DFT results

## Ge on Si's site near the interface of HfO2/SiO2 on Si(001), 1.2 Å into the amorphous SiO2 from interface 2, the first interface of SiO2 with HfO2, at a site bonded to 4 O
r2SCAN meta-GGA results
remark: one site in one model; one charge is only metastable; includes a wider rearrangement of the stack; the same calculation in HSE06 missed its lab check
Et − Ev (0/-1), Si: 1.01 eV
Et − Ev (-1/-2), Si: -0.25 eV